Computed values

LiCdP [R-3m, no. 166] was studied in PET-OMAD-S+D3(BJ) (machine-learned potential), where its lowest zone-center optical phonon frequency (negative if imaginary) equals 59.35 1/cm, its average lattice thermal conductivity at 300 K equals 3.963 W m-1 K-1, its κL perpendicular to c at 300 K equals 4.606 W m-1 K-1, its c-axis phonon thermal conductivity κph at T = 300 K equals 2.678 W m-1 K-1 and its average lattice thermal conductivity of the isotopically pure crystal at 300 K equals 4.037 W m-1 K-1. Within HSE06, In3Al3NP5 [P3m1, no. 156] (external pressure of 1.5 GPa) is found to have a V/N of 20.9 Å³/atom.